compound & space group & theory & remark & magnetization M [μB per atom] \\
\hline
Mn$_{2}$Ni$_{2}$SiAs & Pmc2$_{1}$ & r2SCAN & - & 1.17 \\
1T-ZrS$_{2}$ & P$\bar{3}$m1 & r2SCAN & - & 0.00 \\
Fe$_{3}$Sb$_{2}$ & C2/m & r2SCAN+rVV10 & the magnetic order is undecided & 0.00 \\
HfMoO5 & Pnma & r2SCAN+rVV10 & - & 0.00 \\
Hf3PtC2 & C2/m & r2SCAN & - & 0.00 \\
Ca$_{5}$LaCo$_{6}$N$_{6}$ & P2$_{1}$/m & r2SCAN & - & 0.00 \\
Mg$_{3}$Ga$_{2}$O$_{4}$ & P2$_{1}$/m & r2SCAN & - & 0.00 \\
Ru2Cu3 & C2/m & r2SCAN & - & 0.00 \\
FeIrPd$_{2}$ & P4/mmm & r2SCAN & - & 0.00 \\
Sr$_{4}$NiO$_{5}$ & Cmcm & r2SCAN+U & - & 0.00 \\
1T-VSe2 & P-3m1 & r2SCAN+rVV10 & the magnetic order is undecided & 0.36 \\
ZrNbMoS$_{5}$ & Pc & r2SCAN+rVV10 & - & 0.00 \\
Fe2GeO5 & Cc & r2SCAN & - & 0.00 \\
AlSi & R$\bar{3}$m & r2SCAN & - & 0.00 \\
Ba$_{3}$La$_{2}$V$_{5}$O$_{15}$ & P4/mmm & r2SCAN & the magnetic order is undecided & 0.00 \\
Mg$_{2}$In$_{3}$CrS$_{8}$ & R$\bar{3}$m & r2SCAN & - & 0.00 \\